## low-density non-crystalline InGaZnO<sub>4</sub> (mass density 5.53 g/cm³), O atom (of a hydroxyl; neighbours Zn at 2.02 Å (which has 4 O), Zn at 2.06 Å (4 O), Zn at 2.10 Å (4 O); H at 0.972 Å; 0.97 Å from the defect) at interstitial H (charge -1; as a hydroxyl; nearest metals Zn at 2.4 Å, Zn at 2.5 Å, Zn at 2.6 Å, In at 3.3 Å and Ga at 3.4 Å)
LAK ΔSCF on r2SCAN geometries results
remark: a learned potential made the glass; it may ionize in a larger cell; metals trap two of the electrons, and in HSE06 such forms are almost never as stable as charge +1; includes a lasting rearrangement of the glass; without the cell's charged background, about 0.2 eV higher per unit of positive charge
ΔBE(O 1s) relative to the O mean in the defect-free film: 2.55 eV